Simulation summary

crystal & space group & case & theory & result \\
\hline
hexagonal In$_{2}$PtHf$_{6}$ & P-62m, hexagonal & neutral In antisite on the Hf site (14-fold site), simulation box of 27 atoms & OFR2 & density of states within about 0.4 eV of the Fermi energy 0.820 states/eV per atom \\
orthorhombic ZnCdO$_{2}$ & Pna2$_{1}$, orthorhombic & (100) slab, film 5.9 angstroms in thickness & HSE & IP 6.32 eV \\